DFT results

formula  space group  system  functional  remark  result
NbIrZn  P-6m2, hexagonal  -  PET-MAD-S 1.6 (machine-learned potential)  -  volume 15 Å³ per atom
Rb2AlF6  P-3m1, trigonal  -  DFT-PBEsol  -  bulk modulus 26 GPa
Zn4Hf4Bi3Sb  I4mm  -  BEEF-vdW  -  density of states within about 0.4 eV of the Fermi level 0.435 states/eV per atom
MgZnMo2N4  P-3m1, trigonal  -  WC  -  computed smallest direct gap 1.740 eV
SiGe3  R3m  -3% biaxial strain in the (0001) plane  DFT-HSE06  -  volume 21 Å³ per atom
Zn4SeTe3  Cmmm, orthorhombic  -  PET-OMat-S (machine-learned potential)  -  bulk modulus 51 GPa
Y3Co2Ga  P4/mmm, tetragonal  -2.25% (001) biaxial strain  r²SCAN+SOC  -  density of states within about 0.2 eV of the Fermi level 0.504 states/eV per atom; largest spin moment on one atom 1.448 μB; largest orbital moment on one atom, in size 0.053 μB
Cu3Au-type TiIr3  -  -1% (001) biaxial strain  DFT (LDA)  -  computed band gap 0.0 eV
Al3Ga2PAs4  Imm2, orthorhombic  at 1 GPa  GFN1-xTB (tight binding)  without LO-TO splitting  top optical phonon 391 cm⁻¹
Ba3Ca  Fm-3m, cubic  -  AM05  -  density of states within about 0.2 eV of the Fermi level 1.647 states/eV per atom
Al2IBr  C2/m, monoclinic  constrained to the Ga2IBr lattice  optPBE-vdW  -  computed smallest direct gap 0.838 eV
hexagonal Fe3Sn  -  uniaxial strain ε = -0.5% along [1-100]  DFT-r2SCAN  without LO-TO splitting  top optical phonon 266 cm⁻¹